Formula; Space group; Method; Total magnetic moment per atom [μB/atom]
Mo2IrCo2Pt3; Pmm2; hybrid DFT (HSE06); 0.56